Simulation summary

We ran r2SCAN+rVV10 on a top Sc atom (originally bonded to 5 F) carrying 3 acac (the surface has 3 F fewer) on ScF3(100) at its fivefold site (1.62 nm² cell) (remark: a state may be metastable; includes a rearrangement of the surface) and found that its Bader charge of the Sc atom is 2.19 e, its total Bader charge of the ligands is -2.00 e, its outward displacement of the Sc atom is 1.67 Å, its length of the Sc atom's shortest bond to the surface is 2.01 Å and its number of the Sc atom's remaining bonds to the surface is 2.